Calculations on a Zn atom (bonded to 4 O; 2.99 Å from the defect) at an O vacancy (charge +2; the missing O was bonded to 1 In, 1 Ga and 1 Zn; nearest metals In at 1.7 Å, Zn at 2.1 Å, Zn at 3.0 Å, Ga at 3.1 Å and Ga at 3.4 Å) in amorphous InGaZnO4 with DFT-r2SCAN (remark: not checked against measurements; a learned potential made the glass; includes a lasting rearrangement of the glass; without the cell's charged background, about 0.2 eV higher per unit of positive charge; with the core hole its sign may differ) yield a ΔEB(Zn 1s, initial state) with respect to the pristine-film Zn average of 0.19 eV and an initial-state Zn 1s core-level binding energy shift relative to the same atom in the defect-free structure of -0.25 eV.